formula	space group	method	result
C16H12Br2CuN8	P-1	r²SCAN+rVV10	effective mass of holes at 6° to the b-axis 3.9 mₑ; hole eff. mass (19° from c) 23 mₑ
Rh₂MnIn	#123	r²SCAN	perceptual lightness L* 75; colour parameter a* 1; CIELAB b* (+ yellow, − blue) 3; chroma in the CIE L*a*b* colour space 3
TaW	#65	r²SCAN	formation enthalpy -0.06 eV atom⁻¹
ordered KSn₀.₅Ge₀.₅Br₃	#146	r²SCAN+rVV10	energy separation between the two highest valence bands 1.94 eV
Sr₂HgAsP	#36	r²SCAN+rVV10	convex hull distance ΔE_hull 0.0 meV atom⁻¹; cohesive energy Ec 3.30 eV atom⁻¹; volumetric mass density 5.82 g cm⁻³; spin-orbit-corrected formation energy per atom -1.064 eV atom⁻¹
C8H14N6S2Zn	P-1	r²SCAN+rVV10	m*_DOS (electrons) 6.1 mₑ; electron effective density of states (Nc) at 300 K 3.8e+20 per cm³; E_CB2 − E_CB1 0.00 eV; hole eff. mass 3.8 mₑ; mdh* 5.0 mₑ; effective density of states at the valence band edge at 300 K 2.8e+20 per cm³
Zr	#72	r²SCAN	elastic stiffness C44 31.8 GPa; elastic stiffness C55 42.4 GPa; elastic stiffness C66 21.0 GPa
IrBi₂	#58	r²SCAN+rVV10	ρλ along the worst axis 27.8 ×10⁻¹⁶ Ω m²